cubic indium oxide, carbon atom occupying an oxygen lattice site (C_O), charge +2, C1 symmetry, local vibrational mode: the 2nd highest of 3, mainly a stretch of O-C; HSE06 at r2SCAN's lattice (remark: its lab check passed, but had no case like this); harmonic wavenumber ν̃: 1330 cm^-1
(010) YF3, reaction Y* + 3 F* + 3 SiCl4(g) → Y vacancy + YCl3(g) + 3 SiFCl3(g) at a top Y atom (originally bonded to 8 F), 1.66 nm² surface cell; r2SCAN+rVV10 (remark: this method missed its lab check on which materials etch); overall ΔE per removed atom: 5.05 eV
Ruddlesden-Popper form of Sr2HfO4, (001) epilayer, biaxial strain +2%, SG P42/ncm, ideal R-P axes, a ≤ b; LDA (remark: the same calculation in r2SCAN+rVV10 missed its lab check; r2SCAN+rVV10 missed a lab check of how strain shifts anatase's soft mode); soft TO mode frequency for E ∥ a: 168 cm^-1; polar soft-mode frequency ωSM along b: 168 cm^-1; frequency of the c-polarised soft phonon: 159 cm^-1; ratio of the soft-mode dielectric strength to the ionic permittivity along a: 0.33; relative weight of the soft mode in the phonon part of the permittivity (E ∥ b): 0.33; c-axis soft-mode contribution normalized to the c-axis ionic dielectric constant: 0.25
fcc silver, ruthenium at a substitutional site (Ru_Ag); RPBE; on-site magnetic moment of the solute: 0.0 μ_B; total magnetization change on defect formation: 0.0 μ_B
an isolated pair of neutral Br and Lu atoms, lowest electronic state found; scalar-relativistic r2SCAN; energy of the next electron configuration found above the lowest at 1.4 Å separation: 0.26 eV; energy of the next electron configuration found above the lowest at 1.5 Å separation: 0.63 eV; energy of the next electron configuration found above the lowest at 1.6 Å separation: 0.83 eV
the reaction MoH2Cp2(g) + 2 SiCl4(g) + 4 H2(g) → MoSi2(s) + 2 CpH(g) + 8 HCl(g); optB88-vdW//rev-vdW-DF2 (remark: this method missed its lab check, putting depositions too far uphill); ΔEel for the reaction: 5.31 eV; free energy of reaction, ΔGr, at 200 °C and a partial pressure of 1 bar for each gas: 2.97 eV; free energy of reaction, ΔGr, at 300 °C and a partial pressure of 1 bar for each gas: 2.47 eV; free energy of reaction, ΔGr, at 400 °C and a partial pressure of 1 bar for each gas: 1.97 eV
CH3CH(CH3)N(ads) → CH3C(CH3)N(ads) + H(ads) on Al-terminated θ-phase CuAl2(001); RPBE//rev-vdW-DF2; activation energy (Ea) relative to the adsorbed reactant state: 1.08 eV
F-43m GaAs containing 8.1×10²⁰ cm⁻³ of C_As defects (3.7% of As sites), without spin-orbit coupling, periodic arrangement of neutral dopant atoms, undoped bulk r2SCAN cell dimensions; HSE06 on r2SCAN geometries (remark: not checked against measurements); shift of the valence band maximum on doping, referenced to the host atomic cores: 0.064 eV; spectral weight PKm(k) of the valence band edge state: 98 %; projection of the VBM state onto C: 1.8 %; CBM shift upon doping, with host-core alignment: -0.189 eV; remaining spectral weight at the bottom of the conduction band: 81 %; carbon character of the conduction band edge: 5.4 %